ordered Zr0.4Ti0.6N (space group Immm), B_i^0 center, 50-atom cell, μi = μi(pure element) / PET-OMat-S (machine-learned potential) / energy of formation 3.87 eV
BaFeS2O8 (space group P-3), V_O^0 center (3-fold site), 36-atom cell, μi = μi(pure element) / PBEsol / energy of formation 2.70 eV
Hf4ZrS8Te2, Zr_Hf^0 center (5-fold site) in a sheet, 30-atom cell, μi = μi(pure element) / MACE-MPA-0 (machine-learned potential) / energy of formation 0.16 eV
W2Ir9Pd (space group P4/mmm), Ir_W^0 center, 48-atom cell, μi = μi(pure element) / HSE06 (remark: doubtful: it includes the strain energy of another functional's geometry) / energy of formation 2.21 eV
Zr5Al2Sb (space group Fmmm), V_Al^0 center, 32-atom cell, μi = μi(pure element) / LDA (remark: doubtful: it includes the strain energy of another functional's geometry) / energy of formation 2.76 eV
Mg8In (space group I4/mmm), neutral B interstitial, 27-atom cell, Mg-rich / PBEsol / energy of formation 1.14 eV
Ti3Fe8Pt (space group P3m1), V_Ti^0 center (next to 12 Fe, 1 Pt and 3 Ti), 36-atom cell, μi = μi(pure element) / SOGGA (remark: doubtful: it includes the strain energy of another functional's geometry) / energy of formation 4.68 eV
Ca2Ni3CuGa4 (space group P-4m2), Cu_Ni^0 center (5-fold site), 30-atom cell, μi = μi(pure element) / r²SCAN / energy of formation 0.33 eV
CdZnSeTe (space group P1), neutral Te vacancy (site 1 of 4), 32-atom cell, from the pure elements / PBEsol / energy of formation 2.67 eV
Ti2Nb2CN3 (space group P4/mmm), neutral C-on-N antisite (next to 2 Nb and 4 Ti), 32-atom cell, from the pure elements / PBEsol / energy of formation 1.37 eV
Cd2Zn2SSe3 (space group P3m1), neutral H interstitial, 32-atom cell, from the pure elements / AM05 (remark: doubtful: it includes the strain energy of another functional's geometry) / energy of formation 2.03 eV
SrTiVO5 (space group C2/c), Ti_V^0 center, 32-atom cell, μi = μi(pure element) / PBEsol / energy of formation -2.07 eV